{"formula": "Sc₄RuAg", "sg": "No. 123", "case": "neutral silver on the scandium site (next to 4 Ag and 9 Sc), periodic cell with 24 atoms", "xc": "PBEsol", "electronic density of states near the Fermi level (within about 0.4 eV) [states/eV per atom]": 1.053}
{"formula": "Au2In", "sg": "I4/mcm", "case": "(101) surface, 13.6 Å film", "xc": "HSE06", "computed E_gap [eV]": 0.0}
{"formula": "Hf₂CuGe", "case": "(010) film, film thickness ~8 Å, plane indexed on the ordered lattice, Au replacing the outermost Cu atoms", "xc": "HSE06", "E_vac − E_F [eV]": 4.1}
{"formula": "HfNb₅C₃N₃", "sg": "No. 156", "case": "substitutional zirconium impurity at the hafnium site, 1 in every 4 substituted", "xc": "PBEsol", "ΔE_sub [eV]": 0.1}
{"formula": "RuRh₃", "sg": "No. 194", "case": "(0001) face, 4.3 Å thin film", "xc": "PBEsol+DMFT", "largest local d moment surviving at long times in the paramagnet [μ_B]": 0.419, "largest instantaneous d-shell magnetic moment [μ_B]": 1.716, "quasiparticle mass renormalization": 1.339}
{"formula": "Ag₂V₃S₆Te", "sg": "No. 189", "xc": "LDA", "electronic density of states near the Fermi level (within about 0.4 eV) [states/eV per atom]": 0.451}
{"formula": "CaPd₂Sn", "sg": "No. 194", "xc": "r²SCAN+D3(BJ)-ATM", "electronic density of states near the Fermi level (within about 0.2 eV) [states/eV per atom]": 0.537}
{"formula": "AuCoS₂", "sg": "No. 166", "case": "(101̄0) face, 3.8 Å thin film", "xc": "PBEsol", "E_vac − E_F [eV]": 5.5}
{"formula": "Rh5Al", "sg": "P4/mmm", "case": "(110) surface, 7.7 Å film", "xc": "MS-PBEl", "remark": "doubtful: it includes the strain energy of another functional's geometry", "specific surface energy [J/m2]": 2.4}
{"formula": "La₅YBi₂Te₄", "sg": "No. 5", "xc": "PET-OMAD-S (machine-learned potential)", "volume per atom [Å³/atom]": 33}
{"formula": "Ti4Ag3", "sg": "I4/mmm", "xc": "PET-OMat-S (machine-learned potential)", "isotropic shear modulus μ (Hill approximation) [GPa]": 38.09, "polycrystalline Young's modulus (Hill) [GPa]": 101.1, "C11 [GPa]": 172.6, "C12 [GPa]": 31.69, "C13 [GPa]": 87.50, "C33 [GPa]": 120.9}
{"formula": "CrSeI", "sg": "No. 11", "xc": "r2SCAN", "remark": "doubtful", "effective mass of electrons [m0]": 1.48}
{"formula": "Rh₂Sb", "sg": "No. 62", "xc": "r2SCAN", "electronic density of states near the Fermi level (within about 0.4 eV) [states/eV per atom]": 0.633}
{"formula": "Pt₂Ag₅", "sg": "No. 12", "case": "(100) face, 8.9 Å thin film", "xc": "r2SCAN", "remark": "doubtful", "electronic density of states near the Fermi level (within about 0.2 eV) [states/eV per atom]": 0.271}
{"formula": "ZrNb3CN3", "sg": "P3m1", "case": "neutral C vacancy, 32-atom cell", "xc": "r2SCAN", "average outward breathing displacement of the defect's nearest neighbours [Å]": 0.029, "maximum displacement of a host atom from its unrelaxed position [Å]": 0.076}
{"formula": "PdRh₃Ni₄As₂P₂", "sg": "No. 107", "xc": "PBEsol", "density [g cm⁻³]": 9.563, "average nearest-neighbor distance [Å]": 2.285, "lattice parameter a [Å]": 4.996, "unit-cell parameter c [Å]": 11.99, "mean nearest-neighbour distance of Rh [Å]": 2.281, "mean nearest-neighbour distance of Pd [Å]": 2.375}